| crystal | case | method | remark | result |
|---|---|---|---|---|
| Si0.5Ge0.5(100)-(2×1), with one H on each dimer atom | reaction Si-H* + Ti(OiPr)4 → Si-Ti(OiPr)3* + iPrOH (ligand exchange on a hydrogen-ended surface), 1.22 nm² cell | r²SCAN+rVV10 | crowded by its periodic images; one random arrangement of the alloy | ΔZPE‡ (transition state minus adsorbed state) 0.00 eV; zero-point vibrational contribution to the energy of the activated complex, relative to the separated reactants 0.00 eV |
| a-SiO₂ with 4.1 OH/nm² | etch step (*O)SiF3 + HF(g) → *OH + SiF4(g) (HF breaking the last Si-O back bond; once the site has reacted with 2 HF), at a site where one Si atom starts bonded to F at 1.56, F at 1.57, F at 1.57, O at 1.60 Å, 1.45 nm² cell | r²SCAN+rVV10 | one patch of a glass that a learned potential made; one site of one small amorphous model; the surface is metastable, as it has a lower form | zero-point energy correction to the activation barrier, relative to the adsorbed state -0.09 eV; zero-point contribution to the energy of the transition state above the separated reactants 0.00 eV; ZPE correction to the adsorption energy before reaction 0.09 eV; reaction ZPE change, ΔZPE_rxn (separated products minus separated reactants) 0.08 eV |
| AlN(10-10) slab whose top Al atoms each carry one NH₂ and whose top N atoms each carry one H | reaction N-AlMeCl* + H → N-AlCl(CH2)* + H2 (hydrogen abstraction by a radical; following N-H* + AlMe2Cl → N-AlMeCl* + CH4; the grafted Al is bonded to one N and one NH2 of the surface), 0.93 nm² cell | r²SCAN+rVV10 | - | zero-point correction to the barrier height measured from the adsorbed reactants -0.12 eV; zero-point correction to ETS − E(separated reactants) -0.05 eV; ΔZPVE from isolated reactants to isolated products -0.09 eV |
| H-covered 4H-SiC(0001) with bilayer steps | reaction H* + H* → H2(g) (recombinative desorption) at two neighbouring atoms of a step's edge (C-H and C-H), 2.62 nm² cell | r²SCAN+rVV10 | the saddle covers only part of the step | zero-point vibrational energy correction to the barrier height -0.35 eV |